First-principles data

Ni8Ir in I4/mmm
functional: DFT-r2SCAN
bulk modulus B: 231 GPa

orthorhombic B₂AsP in Cmmm
functional: DFT-r2SCAN
bulk modulus B: 142 GPa

triclinic Co₂₃BeO₂₄ in P1
functional: r2SCAN+U
bulk modulus B: 146 GPa

cubic CdCs₆Cl₈ in Fm3̄m
functional: r2SCAN+rVV10
bulk modulus B: 16 GPa

tetragonal Pd₉Co₄Fe₃V₂ in P4/mmm
functional: DFT-r2SCAN
bulk modulus B: 189 GPa

orthorhombic Cu₄₄NiGe₅ in Pmm2
functional: DFT-PBEsol
bulk modulus B: 159 GPa

L21 AlCuAu₂
functional: DFT-PBEsol
bulk modulus B: 161 GPa

SrTa2O6 in Pnma
functional: DFT-r2SCAN
bulk modulus B: 137 GPa

tetragonal AgBS₂ in I4̄2d
functional: r2SCAN+rVV10
bulk modulus B: 102 GPa

rhombohedral Zr₆ON₆ in R3m
functional: DFT-r2SCAN
bulk modulus B: 241 GPa

cubic ScY₃Sb₄ in Pm3̄m
functional: r2SCAN+rVV10
bulk modulus B: 67 GPa

CaCuSF in P4/nmm
functional: DFT-r2SCAN
bulk modulus B: 83 GPa

rhombohedral Sn₂CaLi₂Te₄ in R3̄m
functional: DFT-r2SCAN
bulk modulus B: 37 GPa

cubic Y₄Ge₃ in I4̄3d
functional: DFT-r2SCAN
bulk modulus B: 71 GPa

monoclinic MoWO₆ in P2₁/m
functional: r2SCAN+rVV10
bulk modulus B: 70 GPa

hexagonal RuY₆Te₂ in P6̄2m
functional: r2SCAN+rVV10
bulk modulus B: 64 GPa

monoclinic Co₄W₄B₃C in Pm
functional: DFT-r2SCAN
bulk modulus B: 363 GPa

monoclinic Cr₃Ni₂O₁₂ in P2₁/c
functional: DFT-r2SCAN
bulk modulus B: 49 GPa

hexagonal Zn₂Y in P6/mmm
functional: DFT-r2SCAN
bulk modulus B: 75 GPa

trigonal SnTi₂NaB₃ in P3̄m1
functional: DFT-r2SCAN
bulk modulus B: 102 GPa

MgCdBe2S4 in P21
functional: DFT-r2SCAN
bulk modulus B: 76 GPa

Mn4AlB4 in Immm
functional: DFT-r2SCAN
bulk modulus B: 156 GPa

orthorhombic Ni₄SmSi in Cmmm
functional: DFT-r2SCAN
bulk modulus B: 164 GPa

monoclinic Ga₂Hf₆Y₄N₅ in C2/m
functional: DFT-PBEsol
bulk modulus B: 147 GPa